PBEsol predicts that rhombohedral Ca2Mg3Al in R-3m, rhombohedral has a volume of 25.6 Å³/atom.

LDA gives MgCd3O4 in P-43m a computed band gap of 0.40 eV.

r²SCAN predicts that WNb2CN2 in Amm2 has a D_calc of 10.56 g/cc, an average nearest-neighbor distance ⟨dNN⟩ of 2.202 angstrom, a lattice parameter a of 2.859 angstrom, a b of 8.836 angstrom, a cell parameter along the c axis of 5.102 angstrom and an average distance from the W site to its 6 nearest neighbors of 2.188 angstrom.

r²SCAN+D4 predicts that monoclinic Bi3SbTe4S2 in Pm, monoclinic has a conduction-band effective mass of 0.11 m₀.

rev-vdW-DF2 predicts that rhombohedral graphite (C) in R-3m, rhombohedral has a lowest Γ-point phonon frequency excluding acoustic modes (imaginary reported as negative) of 852.1 cm-1.

PBEsol predicts that hexagonal Y3RhIn2Al3 in P-62m, hexagonal has a Hill shear modulus of 55.63 GPa, a VRH Young's modulus of 137.2 GPa, a c11 of 141.1 GPa, a c12 of 45.80 GPa, a c13 of 62.52 GPa and a c33 of 149.1 GPa.

HSE06 gives orthorhombic Lu3ScS3O4 in Amm2, orthorhombic a highest Γ-point phonon frequency of the simulation cell of 579.6 cm-1 and an energy of mixing ΔE_mix (reference states: Lu4S3O4 and Sc4S3O4, both in space group Amm2) of -4.249 meV/atom.

PBEsol predicts that tetragonal ordered Mo0.5W1.5Nb in P4/mmm, tetragonal has a lowest Γ-point phonon frequency excluding acoustic modes (imaginary reported as negative) of 90.08 cm-1.

r²SCAN predicts that monoclinic Mg2Si2Bi3Sb in C2, monoclinic has a hole effective mass mh* harmonically averaged over directions of 0.061 m₀, a Hill shear modulus of 18.70 GPa, a VRH Young's modulus of 48.78 GPa, a Hill-averaged Poisson ratio of 0.304 and a polycrystalline longitudinal sound velocity of 3.485 km s⁻¹.

PBEsol gives monoclinic HfMo2O8 in C2/c, monoclinic (uniaxial strain ∥ [100]: -3%) a volume of 12.9 Å³/atom.

PBEsol gives orthorhombic NbMo2 in Cmcm, orthorhombic (remark: without LO-TO splitting) an ω_max(Γ) of 264 cm-1.

PET-OMat-S (machine-learned potential) predicts that Si3GeSn2 in Imm2 has a volume of 25.8 Å³/atom.

v2-sregTM predicts that tetragonal GaAl2P3 in I-4m2, tetragonal (under 2 GPa) has a computed smallest direct gap of 1.990 eV.

HSE06 predicts that rhombohedral Mg2Sc2Rh3 in R-3m, rhombohedral has a density of states within about 0.2 eV of the Fermi energy of 0.325 states/eV per atom.

PET-OMAD-S (machine-learned potential) gives chalcopyrite AgAlSe2 in I-42d a bulk elastic modulus of 59 GPa.

PBEsol predicts that rock-salt HfC in Fm-3m (+0.5% uniaxial strain along [110]) has a lowest Γ-point phonon frequency excluding acoustic modes (imaginary reported as negative) of 445.3 cm-1, a λ of 0.183 and an electronic mean free path ℓ at room temperature of 22.73 nm.

AM05 gives tetragonal MgCdSc8Zr2 in I4/mmm, tetragonal (-0.8% isotropic strain within the (110) plane) a computed band gap of 0.00 eV.

PET-OMat-S (machine-learned potential) predicts that tetragonal Mg2ZrRh4In in P4/mmm, tetragonal has a c44 of 72.72 GPa, a Hill-averaged Poisson ratio of 0.300, a polycrystalline longitudinal sound velocity of 5.146 km s⁻¹, a S-wave velocity of the polycrystalline material of 2.751 km s⁻¹ and an elastic-constant Debye temperature TD of 361.4 K.

PET-OMAD-S (machine-learned potential) gives Sn2Si3C4Ge in R3m (at 4.5 GPa) a volume of 13.9 Å³/atom.

PBEsol predicts that monoclinic ScGaAl2N4 in Cm, monoclinic (uniaxial strain ∥ [001]: -2%) has a computed band gap of 3.05 eV.

PET-MAD-S 1.6 (machine-learned potential) predicts that rhombohedral Mg3HgIr2Cu6 in R3m, rhombohedral has a Hill shear modulus of 55.95 GPa, a VRH Young's modulus of 145.2 GPa, a highest Γ-point phonon frequency of the simulation cell of 324.4 cm-1, an energy of mixing ΔE_mix (reference states: Mg2IrCu3 and Hg2IrCu3, both in space group R-3m) of -21.60 meV/atom, a Hill-averaged Poisson ratio of 0.297 and a polycrystalline longitudinal sound velocity of 4.432 km s⁻¹.

HSE06 predicts that monoclinic Sr3VO4 in P2/c, monoclinic has a D_calc of 5.207 g/cc, an average nearest-neighbor distance ⟨dNN⟩ of 2.374 angstrom, a lattice parameter a of 6.022 angstrom, a b of 7.016 angstrom, a cell parameter along the c axis of 6.052 angstrom and a ∠(a, c) of the conventional cell of 109.6 deg.

DD-PBE0 predicts that rhombohedral NaLuPo2 in R-3m, rhombohedral (under uniaxial strain of +2.4% in the [11-20] direction, other dimensions fixed) has a computed smallest direct gap of 1.890 eV.

LDA predicts that tetragonal Ag2ZnPbTe4 in I-4, tetragonal has a volume of 31.2 Å³/atom.